| formula | case | theory | remark | NQCC C_Q for ¹⁷O [MHz] | electric field gradient asymmetry parameter |
|---|---|---|---|---|---|
| InGaZnO₄ with an amorphous structure | O atom (bonded to 1 In, 1 Ga and 1 Zn; 3.75 Å from the defect) at interstitial H (charge -1; as a hydroxyl; nearest metals Zn at 2.4 Å, Zn at 2.5 Å, Zn at 2.6 Å, In at 2.6 Å and Ga at 2.8 Å) | r²SCAN | such values missed their lab check; a learned potential made the glass; it may ionize in a larger cell; metals trap two of the electrons, and in HSE06 such forms are almost never as stable as charge +1; the sign means little, as η is near 1 | -5.10 | 0.92 |